Simulation summary

- O as an interstitial at the interface of NiSi0.5Ge0.5(010) on Si0.5Ge0.5(001), 1.62×10¹⁴ per cm²: r²SCAN (remark: another sort of site lies lower; an idealized interface; this method failed its lab check) interfacial segregation energy relative to bulk Si0.5Ge0.5 -0.38 eV, interfacial segregation energy relative to bulk NiSi0.5Ge0.5 -2.77 eV, partitioning energy (bulk NiSi0.5Ge0.5 minus bulk Si0.5Ge0.5) 2.39 eV
- Ga substituting for Si at the Si(110)/SiO2 interface (abrupt model), 0.8×10¹⁴ cm⁻²: r²SCAN (remark: an idealized interface; this method failed its lab check) E(impurity at interface) − E(impurity in bulk Si) -0.08 eV
- substitutional Sb at the SiO2/Si(001) interface, Si site, dimer model, 1.69×10¹⁴ cm⁻²: r²SCAN (remark: a nearly equal site gives another shift; an idealized interface; this method failed its lab check) E(impurity at interface) − E(impurity in bulk Si) -0.03 eV
- MoSi2(001)/Si(110) contact with Se dopant atoms on interfacial Si sites, 0.8×10¹⁴ cm⁻²: r²SCAN (remark: the contact is strongly strained; the reference site may not be converged; an idealized interface; this method failed its lab check) E(impurity at interface) − E(impurity in bulk Si) -1.45 eV, interfacial segregation energy relative to bulk MoSi2 -1.58 eV
- WSi2(110)/Si(111) contact with Ga dopant atoms on interfacial Si sites, 1.95×10¹⁴ cm⁻²: HSE (remark: a nearly equal site gives another shift; the contact is strongly strained; an idealized interface; the same calculation in r2SCAN failed its lab check) E(impurity at interface) − E(impurity in bulk Si) -0.91 eV, interfacial segregation energy relative to bulk WSi2 -0.66 eV, partition energy ΔE_part (WSi2 − Si) -0.26 eV
- NiSi(010)/Si(001) contact with As dopant atoms on interfacial Si sites, 0.84×10¹⁴ cm⁻²: r²SCAN (remark: a nearly equal site gives another shift; an idealized interface; this method failed its lab check) E(impurity at interface) − E(impurity in bulk Si) -0.57 eV, interfacial segregation energy relative to bulk NiSi -0.85 eV, n-type SBH modulation by the interfacial dopant, relative to the undoped contact -0.09 eV
- Ge incorporated on Al or Ga sites at the Al0.25Ga0.75As/GaAs(001) heterojunction interface, 1.56×10¹⁴ cm⁻²: HSE interfacial segregation energy relative to bulk GaAs -0.02 eV, interfacial segregation energy relative to bulk Al0.25Ga0.75As -0.01 eV, partitioning energy (bulk Al0.25Ga0.75As minus bulk GaAs) -0.02 eV
- O interstitial at the NiGe/Ge interface with NiGe(101) ∥ Ge(111), 1.79×10¹⁴ cm⁻²: r²SCAN (remark: another sort of site lies lower; an idealized interface; this method failed its lab check) E(impurity at interface) − E(impurity in bulk Ge) -0.79 eV, interfacial segregation energy relative to bulk NiGe -1.89 eV, partition energy ΔE_part (NiGe − Ge) 1.10 eV
- Cl as an interstitial at the interface of SiO2 on Si(001), graded model, 1.69×10¹⁴ per cm²: HSE (remark: another sort of site lies lower; a lone dopant may differ; an idealized interface; this method failed its lab check) E(impurity at interface) − E(impurity in bulk Si) -2.28 eV, dopant-induced potential step at the SiO2/Si interface (positive when SiO2 bands rise relative to Si) -0.35 eV
- interstitial Cl at the PtSi(001)/Si(001) interface, 0.84×10¹⁴ cm⁻²: r²SCAN (remark: another sort of site lies lower; an idealized interface; this method failed its lab check) E(impurity at interface) − E(impurity in bulk Si) -3.17 eV, interfacial segregation energy relative to bulk PtSi -4.56 eV, partition energy ΔE_part (PtSi − Si) 1.38 eV
- antimony replacing silicon at the interface between NiSi(001) and Si(001), 1.12×10¹⁴ cm⁻²: HSE (remark: the contact is strongly strained; the reference site may not be converged; a lone dopant may differ; an idealized interface; the same calculation in r2SCAN failed its lab check) E(impurity at interface) − E(impurity in bulk Si) -1.29 eV, interfacial segregation energy relative to bulk NiSi -1.60 eV, partition energy ΔE_part (NiSi − Si) 0.31 eV
- HfSi2(010)/Si(001) contact with As dopant atoms on interfacial Si sites, 1.69×10¹⁴ cm⁻²: r²SCAN (remark: the contact is strongly strained; an idealized interface; this method failed its lab check) E(impurity at interface) − E(impurity in bulk Si) -0.67 eV, interfacial segregation energy relative to bulk HfSi2 0.03 eV, partition energy ΔE_part (HfSi2 − Si) -0.70 eV
- substitutional N on the Ge/Si site at the C49-TiSi2(010)/Si0.5Ge0.5(001) interface, 1.62×10¹⁴ cm⁻²: r²SCAN (remark: another sort of site lies lower; an idealized interface; this method failed its lab check) interfacial segregation energy relative to bulk Si0.5Ge0.5 -2.50 eV, ΔE_seg from C49-TiSi2 -2.27 eV, partition energy between C49-TiSi2 and Si0.5Ge0.5 (E in C49-TiSi2 minus E in Si0.5Ge0.5) -0.23 eV, n-type SBH modulation by the interfacial dopant, relative to the undoped contact -0.02 eV
- Pt dopant on the interfacial Ni site of the NiSi(212)/Si(001) contact, 0.56×10¹⁴ cm⁻²: r²SCAN (remark: the contact is strongly strained; an idealized interface; this method failed its lab check) interfacial segregation energy relative to bulk NiSi -0.23 eV
- NiGe(212)/Ge(001) contact with B dopant atoms on interfacial Ge sites, 1.55×10¹⁴ cm⁻²: r²SCAN (remark: the contact is strongly strained; an idealized interface; this method failed its lab check) E(impurity at interface) − E(impurity in bulk Ge) -0.36 eV, interfacial segregation energy relative to bulk NiGe -0.60 eV, partition energy ΔE_part (NiGe − Ge) 0.24 eV
- carbon replacing silicon at the interface between NiSi(001) and Si(001), 1.12×10¹⁴ cm⁻²: HSE (remark: another sort of site lies lower; the contact is strongly strained; an idealized interface; the same calculation in r2SCAN failed its lab check) E(impurity at interface) − E(impurity in bulk Si) -1.02 eV, interfacial segregation energy relative to bulk NiSi -3.53 eV, partition energy ΔE_part (NiSi − Si) 2.51 eV